When the (100) face of intermetallic Y₂Pd₂Au in P4/mbm (11.1 Å film) is calculated with HSE06 (remark: doubtful: it includes the strain energy of another functional's geometry), the E_surf is 1.24 J/m^2. When the (100) face of intermetallic Zr₂InAl in I4/mmm (4.3 Å film) is calculated with optB88-vdW (remark: doubtful: it includes the strain energy of another functional's geometry), the E_surf is 1.51 J/m^2.